DFT (r2SCAN) predicts that the dilute limit of Ti doping in Ru3Mo (P6_3/mmc) has a solution energy of Ti of -0.61 eV, a ΔH_sol(Ti) at saturation of 1.05 eV and a V(cell with one Ti solute) − V(pristine cell) of 0.3 Å³.